DFT results

MnAu₂ [I4/mmm, no. 139], (001) in-plane biaxial strain of +1.5% | revPBE | net spin moment 1.34 μ_B/atom; vs measured: unstrained MnAu2 (tetragonal, I4/mmm): saturation moment per atom = 1.16 μB (in a saturating field, field-induced ferromagnetic state, extrapolated to infinite field and 0 K, magnetization)
ordered CuMnAs₀.₅Sb₀.₅ [P4mm, no. 99] | PET-OMat-S (machine-learned potential) | elastic stiffness coefficient c44 6.83 GPa
ordered Cd₀.₅Zn₀.₅Se₀.₅Te₀.₅ [P3m1, no. 156], uniaxially strained by +2.4% along [112̄0] | Stillinger-Weber (force field) | cell volume per atom 28.1 Å³/atom
1T-PdTe₂, uniaxially strained by -1% along [11̄00] | PBEsol | length of lattice vector a 4.009 angstrom | cell parameter along the c axis 5.107 angstrom | D_calc 8.391 g cm⁻³ | average nearest-neighbor distance ⟨d_NN⟩ 2.694 angstrom | shortest Pd–neighbor distance in the first coordination shell 2.694 angstrom | longest center-to-vertex distance in the Pd coordination polyhedron 2.695 angstrom; vs measured: unstrained PdTe2 (CdI2 type, P-3m1): density = 8.29 g/cm³ (polycrystal); unstrained PdTe2 (merenskyite, P-3m1): a = 4.037, c = 5.132 Å
TiWN2 [P-6m2], P-6m2 order with 8% unlike pairs | r²SCAN | cell volume per atom 10.0 Å³/atom
Li₂PbAl [P4/mmm, no. 123] | PBE | D_calc 5.384 g cm⁻³ | average nearest-neighbor distance ⟨d_NN⟩ 2.918 angstrom | average distance from the Al site to its 8 nearest neighbors 2.918 angstrom
LiVS2 [P-3m1] | rev-vdW-DF2 | density of electronic states g(E) within roughly 0.2 eV on either side of the Fermi level 0.428 states/eV per atom | Fermi-surface average of v_F 3.004 10⁵ m/s
Mn2SSe [C2/m], -0.8% uniaxial strain along [001] | PBEsol | cell volume per atom 17.1 Å³/atom